Calculated properties

rearranged form of bare β-Si3N4(0001), recoil ejection of N from the surface, kick 50° from the outward normal at a random open azimuth to the N atom, which has 2 N-Si bonds to the surface and is outermost, 1.50 nm² cell at 0 K, one trajectory after a recoil of 10.76 eV by r2SCAN molecular dynamics -> F_restoring on N at t = 6.85 fs 3.26 eV/Å, F_restoring on N at t = 15.08 fs 4.00 eV/Å, F_restoring on N at t = 28.74 fs 1.33 eV/Å, F_restoring on N at t = 53.35 fs 0.13 eV/Å
Ir substituted at the Cu position in non-crystalline Cu50Ta50, site average by DFT-r2SCAN (remark: a learned potential made the glass) -> Bader effective charge of Ir, positive for electron loss -1.50 e, Ir Bader volume 19.2 Å3, Ir magnetic moment 0.0 μB, first-neighbour distance of the Ir atom 2.52 Å
amorphous In-Ga mixed oxide with a molar In-to-Ga ratio of 2:1, Ga atom (bonded to 6 O; 3.44 Å from the defect) at an O vacancy (charge +2; the missing O was bonded to 2 In and 2 Ga; nearest metals Ga at 2.2 Å, In at 2.6 Å, In at 2.7 Å, Ga at 2.7 Å and Ga at 3.4 Å) by DFT-r2SCAN (remark: not checked against measurements; a learned potential made the glass; without the cell's charged background, about 0.2 eV higher per unit of positive charge; with the core hole its sign may differ) -> initial-state contribution to the Ga 1s binding energy shift from the average over Ga atoms in the defect-free film 0.07 eV, change in the atom's initial-state Ga 1s binding energy on introducing the defect 0.06 eV
GaAs(110) clean surface, reaction P (adatom) + As (top layer) → P (top layer) + As (adatom) (an adatom's exchange into the top layer), periodic surface cell, 1.35 nm² by transition-state theory on rev-vdW-DF2//r2SCAN+rVV10 (remark: not checked against measurements; a lower path may exist) -> log10(k/s⁻¹) at 400 °C 8.2, log10(k/s⁻¹) at 550 °C 8.9, log10(k/s⁻¹) at 700 °C 9.5
amorphous indium gallium zinc oxide with an atomic ratio of In:Ga:Zn = 5:1:6, O atom (neighbours Zn at 1.87 Å (which has 3 O), In at 2.11 Å (6 O), In at 2.17 Å (6 O); 3.08 Å from the defect) at an O vacancy (charge +1; the missing O was bonded to 1 In, 1 Ga and 1 Zn; nearest metals Zn at 1.7 Å, Ga at 1.9 Å, In at 2.7 Å, Zn at 3.3 Å and Zn at 3.3 Å) by LAK on r2SCAN geometries (remark: not checked against measurements; a learned potential made the glass; it may ionize in a larger cell; this form is never the stable one in HSE06) -> oxygen-17 isotropic hyperfine coupling (HFC) -43.3 MHz, smallest-magnitude ¹⁷O A-tensor principal component -33.7 MHz, ¹⁷O hyperfine principal value (intermediate in magnitude) -34.0 MHz, largest-magnitude ¹⁷O A-tensor principal component -62.1 MHz
Ru(0001) (clean surface), reaction [C2H2N3]H* + HfCp(NMe2)3 → [C2H2N3]Hf(C5H5)(NMe2)2* + HNMe2 (HfCp(NMe2)3 = (cyclopentadienyl)tris(dimethylamido)hafnium) at a full inhibitor layer of 1,2,4-triazole (bound by triazole → C2H3N3*; 3.8 per nm²), supercell area 1.57 nm², p_gas = 10 Pa by transition-state theory on rev-vdW-DF2//r2SCAN+rVV10 (remark: not checked against measurements; with estimated vibrations) -> log10 of the net turnover frequency in s⁻¹ at 150 °C, neglecting competing reactions -16.6, log10 of the net turnover frequency in s⁻¹ at 250 °C, neglecting competing reactions -14.8, log10 of the net turnover frequency in s⁻¹ at 350 °C, neglecting competing reactions -13.5
Cl_i in a-In-Ga-Zn-O (In:Ga:Zn = 4:2:3), at a site where it rests at charge -1 as a chloride ion, with Cl bonded to Zn at 2.56 Å, In at 2.60 Å, Zn at 2.82 Å, In at 2.98 Å, Fermi level at the conduction band minimum, against ½Cl2 by HISS (remark: a learned potential made the glass; not checked against measurements; one site in one model; includes a lasting rearrangement of the glass) -> charged-state formation energy (q = -1) -0.85 eV
gaseous RhFCl, name: chlorofluororhodium by PBE0-D3(BJ)//ωB97X-D3(BJ) (remark: not checked against measurements) -> first vertical ionization energy 10.46 eV, vertical first electron affinity 2.68 eV, AEA 2.80 eV, VDE (anion) 3.02 eV
amorphous MoO3 with 4.1 OH per nm² (a model of molybdenum's native oxide), carrying the product of Mo(CO)6 → Mo(CO)5* + CO, H2 adsorbed, simulation cell cross-section 1.46 nm² by r2SCAN+rVV10 (remark: not checked against measurements; one patch of a glass that a learned potential made; the precursor's own reaction is doubtful) -> molecular ΔE_ads (negative for binding) -0.12 eV
w-ZnO with 4.17% Hf and 4.17% compensating vacancies on the cation sublattice, no applied stress, one SQS realization with cell contents Zn44Hf2O48, uniformly poled (one domain) by DFT-r2SCAN (remark: not checked against measurements) -> piezoelectric tensor component e33 0.98 C m⁻², piezoelectric tensor component e31 -0.60 C m⁻², piezoelectric tensor component e15 -0.47 C m⁻², effective thin-film piezoelectric coefficient e31,f -1.20 C m⁻²
amorphous indium gallium oxide (In:Ga = 1:5) with self-trapped holes forming a peroxide defect of charge +2, charge +2, as a peroxide ion, with O bonded to Ga at 1.91 Å, In at 2.16 Å, In at 2.60 Å, and O bonded to In at 2.12 Å, In at 2.32 Å by DFT-r2SCAN (remark: a learned potential made the glass; the holes would rather be in the valence band) -> O–O bond distance 1.526 Å, harmonic frequency of the defect's highest localized mode with the host clamped 839 cm-1, average Bader charge of those O atoms -0.72 e
one oxygen atom introduced into the amorphous Ta2N structure, in one simulation cell, at the highest saddle point of the most favorable long-range diffusion path, 1.98, 1.99 and 2.20 Å from neighboring Ta atoms by DFT-r2SCAN (remark: a learned potential made the glass) -> imaginary vibrational frequency of O in the fixed host (lowest of three modes) 127 cm⁻¹, second-highest of the three vibrational frequencies of O in the frozen host 322 cm-1, frequency of the highest of three localized O vibrations with the host held fixed 711 cm-1
low-density amorphous InGaZnO4 (5.24 g/cm³), O atom (bonded to 1 In, 1 Ga and 1 Zn; to 1 In, 1 Ga and 2 Zn without the defect; 3.34 Å from the defect) at interstitial H (charge +1; as a hydroxyl; nearest metals In at 2.6 Å, Zn at 2.6 Å, Ga at 2.7 Å, In at 2.8 Å and Zn at 2.8 Å) by DFT-r2SCAN (remark: not checked against measurements; a learned potential made the glass; without the cell's charged background, about 0.2 eV higher per unit of positive charge; with the core hole its sign may differ) -> initial-state contribution to the O 1s binding energy shift from the average over O atoms in the defect-free film -0.42 eV, change in the atom's initial-state O 1s binding energy on introducing the defect 0.03 eV
O vacancy with 2 Al in place of 2 Hf beside it near the interface of monoclinic HfO2(001) on amorphous SiO2, 0.7 Å inside the m-HfO2 layer, measured from interface 1 by TASK (remark: one site in one model; shallow levels aren't counted) -> thermodynamically stable charge state at EF = E_VBM of monoclinic HfO2 2 e, defect charge state favoured when the Fermi level sits at the conduction-band minimum of m-HfO2 -2 e
transition state 2 of the aqueous-phase Si(OSiH3)F2-OSiH3 + NH3 reaction (Si–O scission, cluster model of SiO2), 3 further explicit waters, etchant at 1 mol/L, associative path; at this point: Si-O forms by B3LYP-D4/C-PCM -> Si–O(leaving group) distance 1.682 Å, magnitude of the imaginary wavenumber 83 cm-1, length of the forming Si–O bond 2.966 Å, angle between the forming bond and the leaving-group bond 79 deg
cyclo[CH2CH2CH2CHCH] adsorbed on Si-terminated HfSi(210) (axes b < c < a) by optB88-vdW//rev-vdW-DF2 (remark: the same calculation in rev-vdW-DF2 missed its lab check) -> binding energy to the surface (negative if bound) -1.01 eV, energy of formation from CH4(g) and H2(g) 3.79 eV